{"compound": "Zr2MnRh", "space_group": "Fm-3m", "method": "r2SCAN", "minimum Zr–Mn interatomic distance [Å]": 2.86, "minimum Zr–Rh interatomic distance [Å]": 2.86}